Computed values

Within r²SCAN, LuOsPd (space group #156) is found to have a density of 14.81 g/cm³, an energy above competing phases of 113 meV/atom, a cohesive energy of 6.08 eV/atom and a states at Fermi level of 0.50 per eV per atom. ZrV2O5 (space group P21/c) was studied in r2SCAN+U, where its density equals 5.25 g/cm³ and its energy above competing phases equals 46 meV/atom. Within r2SCAN+U, NiFe₂O₄ (diiron nickel tetraoxide) (space group #12) is found to have a density of 5.44 g/cm³. In the lab, NiFe2O4 (Fd-3m) shows a density of 5.38 g/cm³ (theoretical (fully dense) density). YCoCdZn3 (space group R3m) was studied in r²SCAN, where its density equals 7.79 g/cm³, its cohesive energy equals 2.60 eV/atom and its states at Fermi level equals 0.163 per eV per atom. Within r²SCAN, Pb7C2 (space group P-1) is found to have a density of 10.22 g/cm³, an energy above competing phases of 41 meV/atom, a cohesive energy of 3.84 eV/atom and a states at Fermi level of 0.44 per eV per atom. Within r2SCAN+U, ZnPdV₂O₆ (space group #1) is found to have a density of 5.71 g/cm³ and an energy above competing phases of 134 meV/atom. Within r2SCAN+rVV10, HfSnN₂ (space group #160) is found to have a density of 8.75 g/cm³, an energy above competing phases of 300 meV/atom and a cohesive energy of 5.78 eV/atom. Within r2SCAN+rVV10, Y2GaP3 (space group Imm2) (no spin) is found to have a density of 4.25 g/cm³, a cohesive energy of 5.08 eV/atom and a states at Fermi level of 0.072 per eV per atom.